According to r2SCAN, with a core hole, Hf3Co4Zn in R-3m has a mean Co 2p3/2 core-level binding energy from core-hole calculations of 778.21 eV and a site-to-site spread in Co 2p3/2 binding energy (max − min) of 0.24 eV.

At the r2SCAN, with a core hole level, Ti3MnCo4 in R-3m shows a mean Co 2p3/2 core-level binding energy from core-hole calculations of 778.79 eV and a site-to-site spread in Co 2p3/2 binding energy (max − min) of 0.02 eV.

According to r2SCAN, with a core hole, Ti3MnFe2Co2 in R-3m has a mean Co 2p3/2 core-level binding energy from core-hole calculations of 778.49 eV and a site-to-site spread in Co 2p3/2 binding energy (max − min) of 0.00 eV.